First-principles data

Crystal; Space group; Case; Method; Result
Ti3O5; P-1; -; r2SCAN+U; bulk modulus K 192 GPa
monoclinic CMo2Nb3; P2_1/m; -; r²SCAN; formation enthalpy -0.29 eV per atom
ZnV2O6; Pbcn; -; r2SCAN+rVV10; "modulus of rigidity (G) 67 GPa; Young's modulus 178 GPa"
triclinic BaHfO6W; P-1; -; r²SCAN; "crystallographic density D_x 7.39 g/cc; energy above the lowest-energy combination of other phases 63 meV atom⁻¹; cohesive energy per atom 6.83 eV per atom"
orthorhombic ClF5(110); Pnma; -; r²SCAN; surface energy 0.03 J/m2
triclinic AlGaGeO5; P-1; non-spin-polarized; r2SCAN+U; volume per atom 10.3 Å3/atom
monoclinic C28H2O10N28S4; C2/m; -; HSE06+D3; calculated band gap 3.28 eV
BaMnSc2S5; Amm2; -; r²SCAN; "largest atomic magnetic moment 4.19 μB; J_s 0.00 T; ferromagnetic stabilization energy relative to the lowest competing magnetic order -167 meV per magnetic atom"